{"formula": "In2TaVO8", "sg": "Amm2", "xc": "GGA-PBE", "InVO₄–InTaO₄ mixing energy (Cmcm endmembers as reference) [meV atom⁻¹]": 7.963}